First-principles data

CaRh$_{3}$Ga$_{2}$ (space group P6/mmm) was studied in rev-vdW-DF2, where its formation energy per atom equals -0.6 eV per atom. HfSnS$_{2}$Te$_{2}$ (space group P3m1) was studied in TM (remark: doubtful: it includes the strain energy of another functional's geometry), where its formation energy per atom equals -0.6 eV per atom. BaSr$_{4}$Ca (space group P4/mmm) was studied in PBEsol, where its formation energy per atom equals 0.0 eV per atom. WZrGe$_{2}$ (space group P-6m2) was studied in PET-OMAD-S (machine-learned potential) (remark: doubtful: it relaxed to a cell whose proportions differ from the given one's by over 8%), where its formation energy per atom equals -0.2 eV per atom. Li$_{2}$TlPO$_{4}$ (space group I-42m) was studied in r²SCAN+D3(BJ), where its formation energy per atom equals -2.1 eV per atom. Pd$_{3}$ZnO$_{6}$ (space group Cmmm) was studied in PBEsol, where its formation energy per atom equals -0.7 eV per atom. CuHf$_{2}$As$_{3}$ (space group P-4m2) was studied in r2SCAN, where its formation energy per atom equals -0.7 eV per atom. Within OFR2, Cd3SnSeTe3 (space group P4/mmm) is found to have a formation energy per atom of -0.4 eV per atom. SrCaAu$_{2}$Zn (space group Imm2) was studied in HSE06, where its formation energy per atom equals -0.6 eV per atom. Within LDA, CdZn$_{7}$S$_{7}$Se (space group P3m1) (remark: doubtful: it includes the strain energy of another functional's geometry) is found to have a formation energy per atom of -0.8 eV per atom. Within PBEsol, HgSnZn$_{2}$Te$_{4}$ (space group I-4) is found to have a formation energy per atom of -0.2 eV per atom. Within HSE06, Pd$_{2}$GaSi (space group P4/mmm) (remark: doubtful: it includes the strain energy of another functional's geometry) is found to have a formation energy per atom of -0.6 eV per atom.